Calculated properties

PW6B95-D3(BJ)//ωB97X-D3(BJ) predicts that the gas-phase oxidative addition NbHCp2 + CH3OH → NbH2(CH3O)Cp2 (remark: the same calculation in ωB97M-V missed its lab check on activation energies) has a H(TS) − H(separated reactants) at 298 K on the singlet (S = 0) surface of 12.3 kJ/mol. PBE0-D3(BJ)//ωB97X-D3(BJ) predicts that the gas-phase reaction of Ir(CH₂CHCH₂)(CO)₂ with H₂O giving the oxidative-addition product IrH(CH₂CHCH₂)(OH)(CO)₂ (remark: the same calculation in ωB97M-V missed its lab check on activation energies) has a H(TS) − H(separated reactants) at 298 K on the singlet (S = 0) surface of 139.9 kJ/mol.